DFT results

Within HSE06, tetragonal PdZnLiF6 (No. 102) is found to have a theoretical band gap of 2.31 eV.

Within HSE06, tetragonal CrKRb2F6 (No. 87) is found to have a theoretical band gap of 5.84 eV.

Within r²SCAN, tetragonal Ta4PuO12 (No. 139) is found to have a theoretical band gap of 1.49 eV.

triclinic Cr2Mn6Ca7SrO23 (No. 1) was studied in HSE06, where its theoretical band gap equals 1.66 eV.

tetragonal Cu8As (No. 139) was studied in r²SCAN, where its theoretical band gap equals 0.00 eV.

Within HSE06, triclinic TiSrCsBr6 (No. 1) is found to have a theoretical band gap of 2.64 eV.

Within HSE06, triclinic C24H34N4O6 (No. 2) is found to have a theoretical band gap of 4.37 eV.

Within HSE06, monoclinic Ir2Rh4Ni3 (No. 12) is found to have a theoretical band gap of 0.00 eV.